Calculated properties

| compound | space group | case | method | remark | result | experiment |
|---|---|---|---|---|---|---|
| tetragonal Ca2Pt3PdAl4 | P-4m2 | Ir_Pt defect (4-fold site), site fraction 1/12 | SevenNet-0 (machine-learned potential) | doubtful: it relaxed to a cell whose proportions differ from the given one's by over 8% | substitution energy 0.66 eV | - |
| ZrV2O7 | Pa-3 | - | DD-PBE0 | - | computed widest gap near the Fermi level 4.890 eV; computed gap between filled and empty levels 4.890 eV | optical gap 2.05 eV (ceramic, 298 K, UV-vis absorption) |